DFT results

Compound, Space group, System, Theory, Result
AgScSe2, P3m1, -, hybrid DFT (HSE06), calculated smallest direct gap 2.457 eV; hole effective mass (harmonic mean over directions) 0.346 m_e
C23H25NO4, P-1, at 2 GPa, OFR2, calculated smallest direct gap 1.887 eV
Sr2LaTaO6, R-3, -, hybrid DFT (HSE06), calculated smallest direct gap 5.468 eV; arithmetic mean of the Voigt and Reuss shear moduli 52.00 GPa; Hill-averaged Young's modulus 137.8 GPa; C11 234.4 GPa; C12 110.9 GPa; C13 75.98 GPa
MgZn3W4O16, C2, -, TASK, calculated smallest direct gap 3.849 eV